Computed values

## single Si-for-Ni substitution 1.4 Å under the terminating Al plane of NiAl(100)
rev-vdW-DF2 results
remark: metastable, as the impurity lies over 1 eV lower away from the site
Si height above the topmost atoms of the clean surface: -1.52 Å
displacement Δr of Si from its nominal lattice site: 0.26 Å
closest silicon–aluminum contact distance: 2.49 Å
closest silicon–nickel contact distance: 2.56 Å
q_Bader(Si): -1.51 e
maximum atomic displacement d_max in the host: 0.30 Å